First-principles data

- antifluorite potassium sulphide: TASK calculated smallest direct gap 5.370 eV